[r²SCAN] TaNb3Pt2Si4 (space group Cm), lattice parameters set to TaNb3Ni2Si4 values: electronic DOS in a window of about ±0.2 eV centered on the Fermi energy = 0.281 states/eV per atom
[AM05+SOC] Hf2VS6 (space group R-3), at 2 GPa (remark: doubtful): electronic DOS in a window of about ±0.2 eV centered on the Fermi energy = 0.494 states/eV per atom
[HSE06] Ti2Fe3Al (space group P4/mmm), uniaxial [001] strain of +3%, laterally clamped: electronic DOS in a window of about ±0.2 eV centered on the Fermi energy = 0.344 states/eV per atom
[HSE06] Ti4InN2S (space group P-6m2), ε_biax = -1.2% in the (11-20) plane: electronic DOS in a window of about ±0.2 eV centered on the Fermi energy = 0.383 states/eV per atom, energy difference ΔE with respect to the unstrained lattice = 4.483 meV per atom, average in-plane stress (tensile positive) = -4.662 GPa
[WC] ScPt6Ag (space group P4/mmm): electronic DOS in a window of about ±0.2 eV centered on the Fermi energy = 0.951 states/eV per atom
[PBEsol+SOC] Co3Mo2Al (space group P4/mmm), on the lattice of Ti3Mo2Al: electronic DOS in a window of about ±0.2 eV centered on the Fermi energy = 1.171 states/eV per atom, maximum site-projected spin moment = 1.651 μ_B, maximum absolute m_orb over all atomic sites = 0.105 μ_B
[TM] PtIr2Si2 (space group P-3m1): electronic DOS in a window of about ±0.2 eV centered on the Fermi energy = 0.480 states/eV per atom
[N12] Pb2ZnSnTe4 (space group P2/m), on the lattice of Pb2CdSnTe4: electronic DOS in a window of about ±0.2 eV centered on the Fermi energy = 0.157 states/eV per atom
[r²SCAN-L] NbTaGe (space group I4/mmm): electronic DOS in a window of about ±0.2 eV centered on the Fermi energy = 0.545 states/eV per atom
[PBEsol+SOC] PuNTe (space group P4/nmm): electronic DOS in a window of about ±0.2 eV centered on the Fermi energy = 1.696 states/eV per atom, maximum site-projected spin moment = 3.444 μ_B, maximum absolute m_orb over all atomic sites = 1.364 μ_B
[MGGAC] V2Fe3Al (space group P4/mmm): electronic DOS in a window of about ±0.2 eV centered on the Fermi energy = 0.602 states/eV per atom, spin polarization around the Fermi energy = 65.36 %, maximum site-projected spin moment = 1.636 μ_B
[WC] D022 VAl3, ε_biax = +1% in the (110) plane: electronic DOS in a window of about ±0.2 eV centered on the Fermi energy = 0.257 states/eV per atom, average electron speed at the Fermi level = 1.996 10⁵ m/s, energy difference ΔE with respect to the unstrained lattice = 3.048 meV per atom, average in-plane stress (tensile positive) = 3.122 GPa